Calculated properties

1. nickel disilicide (space group Fm-3m), vacancy-mediated migration of Be, substitutional on the Si site, paired with a Si vacancy, chemical potentials limited by the elemental phases or spontaneous vacancy formation, competing compounds neglected: PBEsol on r2SCAN geometries (remark: the same calculation in r2SCAN missed its lab check; an upper bound; diffusion in real samples may be far faster) activation energy of diffusion with equilibrium vacancies (Ni-rich) 1.59 eV, activation energy of diffusion with equilibrium vacancies (Si-rich) 2.27 eV
2. amorphous form of InGaZnO₄, Zn atom (with a share of the trapped electrons; neighbours O at 1.94, 2.01 and 2.20 Å; nearest metal In at 2.65 Å; 1.89 Å from the defect) at an O vacancy holding one H (charge -1; as H on metal; the missing O was bonded to 2 In, 1 Ga and 1 Zn; nearest metals In at 1.8 Å, Zn at 1.9 Å, Ga at 2.3 Å, In at 2.6 Å and Zn at 3.0 Å): r2SCAN (remark: a learned potential made the glass; it may ionize in a larger cell; metals trap two of the electrons, and in HSE06 such forms are almost never as stable as charge +1) gain of s electrons in the atom's sphere (relative to the same atom without the defect) 0.07
3. hydroxylated HfO₂(-111) of the monoclinic phase, with 2.3 terminal and 2.3 bridging OH groups per nm², reaction OH* + tBuOH → OtBu* + H2O (surface group's replacement), in-plane supercell area of 1.31 nm²: HSE06-D3(BJ)//r2SCAN+rVV10 lowest unoccupied level of the slab (after the step, with any gaseous product gone, relative to vacuum) -1.68 eV
4. RuSi (space group Pm-3m), Cr on Ru's site, rich limits set by the pure elements or spontaneous vacancies, ignoring other compounds: optB86b-vdW on r2SCAN geometries (remark: not checked against measurements; may not be converged with the cell's size) solution energy (Ru-rich, Cr from bulk Cr) 0.19 eV, solution energy (Si-rich, Cr from bulk Cr) -0.41 eV
5. Ru(0001) with hcp-site O at one-quarter-monolayer coverage in a (2×2) arrangement, band of the rock of CH3 bonded to N (mixed with the antisymmetric N-C stretch of CH3 bonded to N; the 2nd highest in wavenumber of 3 such; 2 modes per cell) at the reacting site after the step SiMe3(NMe2) → SiMe3* + NMe2*, in-plane cell area of 1.0 nm²: r2SCAN+rVV10 (remark: the product may have lower forms) share of the named motion in the band 65 %
6. complex formation equilibrium C₅H₈O₂ + [Hf(C₅H₇O₂)(OH)(H₂O)₄]²⁺ ⇌ [Hf(C₅H₇O₂)₂(H₂O)₄]²⁺ + H₂O in aqueous medium, ligand, in any protonation state: acetylacetonate: LC-ωPBE-D3(BJ)/SMD//B3LYP-D4 with no outer waters (remark: not checked against measurements, and ωB97M-V/SMD's mean absolute error on binding constants is 9.3 log units) log10 of the equilibrium constant at 25 °C 3.7
7. C (space group Fd-3m), Ba on C's site, charge +2, 2 unpaired electrons, no free-carrier scattering: r2SCAN + T-matrix and Boltzmann transport (remark: this method missed its lab check on dopants that give free carriers; leaves out scattering by the defect's spin or reorientation) threshold defect concentration (lowering the lattice thermal conductivity at 300 K by 10%) 1.3e+18 cm⁻³, threshold defect concentration (lowering the lattice thermal conductivity at 300 K by 50%) 1.5e+19 cm⁻³
8. diffusion of the interstitial F along the (112)[1-10] symmetric tilt grain boundary in C11b MoSi2: r2SCAN (remark: not checked against measurements; some host atoms leave their sites in the lowest form; not relaxed in its magnetic state) segregation energy from the same defect in bulk MoSi2 (negative if bound) -3.07 eV
9. wurtzite GaN (space group P63mc), F on N's site next to Li on Ga's site, charge 0, Cs symmetry, local vibrational mode: the 3rd highest of 6, mostly of atoms other than the defect's Li and F, in a phonon gap: r2SCAN (remark: its lab check passed, but had no case like this) isotope shift of the harmonic wavenumber (⁶Li in place of ⁷Li at the defect's Li) 1.5 cm-1
10. F/Ni₂Al₃(10-11) adlayer system with atomic F on the Al termination, in-plane cell area 1.21 nm²: rev-vdW-DF2 work function (0.8 per nm²) 4.21 eV, mean Bader charge per adsorbate (0.8 per nm²) -0.91 e, work function (4.1 per nm²) 5.23 eV, mean Bader charge per adsorbate (4.1 per nm²) -0.92 e
11. HfZrO4 (space group Pc), Mg on Hf's site next to W on Hf's site, polar orthorhombic phase, Hf and Zr in alternate (001) planes, charge -1, spin 1/2, about C1 symmetry, nucleus: Zr with 7 O at 2.02 to 2.26 Å, 3.44 Å from the atom with the most spin: PBEsol on HSE06 geometries (remark: hardly checked against measurements for such a metal; the isotropic part is numerically unsure by about 3 MHz; the isotropic part lacks core polarization) isotropic ⁹¹Zr hyperfine coupling a -16.6 MHz
12. In-Zn-O in the amorphous phase (In:Zn at. ratio 5:1), Zn atom (neighbours O at 1.99, 2.00 and 2.06 Å; H at 1.62 Å; nearest metal In at 3.13 Å; 1.62 Å from the defect) at an O vacancy holding one H (charge +1; as H on metal; the missing O was bonded to 2 In and 1 Zn; nearest metals Zn at 1.9 Å, In at 2.2 Å, In at 2.6 Å, Zn at 2.7 Å and In at 3.3 Å): HSE06 ΔSCF on r2SCAN geometries (remark: not checked against measurements; a learned potential made the glass; includes a lasting rearrangement of the glass; without the cell's charged background, about 0.2 eV higher per unit of positive charge) core-level Zn 2p binding-energy shift (relative to its element's mean in the defect-free film) 0.35 eV
13. o-Hf₀.₅Zr₀.₅O₂ (Pca2₁, polar) with 3.12% of O sites vacant and uncompensated, coherent with the (001) plane of the polar phase at -2% biaxial strain, in its own most stable orientation, one SQS supercell (Hf₁₆Zr₁₆O₆₂): r2SCAN (remark: not checked against measurements) shortest edge of the pseudocubic cell 4.951 Å, middle edge of the pseudocubic cell 5.156 Å, longest edge of the pseudocubic cell 5.276 Å
14. dititanium nitride (space group P4₂/mnm), iodine trapped by the titanium vacancy, I environment: 8 Ti + 2 N, off-lattice host N: r2SCAN shortest I-Ti distance 2.62 Å, shortest I-N distance 2.63 Å, distance of I from the nearest ideal Ti site (a vacated one) 0.65 Å, distance of I from the nearest vacated N site 1.5 Å
15. decomposition of CH₃OH* into CH₃O* and H* over Ir(111) with MeCp preadsorbed at 1.9 × 10¹⁴ cm⁻², in-plane cell area 1.61 nm²: r2SCAN+rVV10//rev-vdW-DF2 (remark: the same calculation in rev-vdW-DF2 missed its lab check on clean surfaces' barriers; any barrier to entering the layer is left out) energy of the transition state relative to the gas-phase reactant -0.05 eV
16. In-Ga-O in the amorphous phase (In:Ga at. ratio 1:5), Ga atom (bonded to 4 O; 2.57 Å from the defect) at interstitial H (charge -1; as a hydroxyl; nearest metals Ga at 2.5 Å, Ga at 2.6 Å, Ga at 2.8 Å, Ga at 3.0 Å and Ga at 3.2 Å): HSE06 on r2SCAN geometries (remark: such values missed their lab check; a learned potential made the glass; metals trap two of the electrons, and in HSE06 such forms are almost never as stable as charge +1; includes a lasting rearrangement of the glass) quadrupole coupling C_Q of ⁷¹Ga 24.8 MHz